Computed values

Formula  Case  Method  Remark  Quadrupole coupling C_Q of ¹⁷O [MHz]
In-Ga-Zn oxide (amorphous, 5:1:6 metal atomic ratio)  O atom (bonded to 2 In and 2 Zn at 2.00 to 2.52 Å), defect-free, quenched sample 6  r2SCAN with semicore states  such values missed their lab check; a learned potential made the glass  6.40